Al4Ir5Ta (P4/mmm, tetragonal), neutral tantalum on the aluminum site (Ta_{Al}) (site 1 of 2), simulation box of 40 atoms by r2SCAN → near-Fermi-level density of states (DOS, window half-width ≈ 0.4 eV) 0.218 states/eV per atom